Simulation summary

According to LDA, Ge2SeSnTe2 (Cm, No. 8) (-0.75% uniaxial strain along [010]) has a V/N of 26.0 Å^3/atom.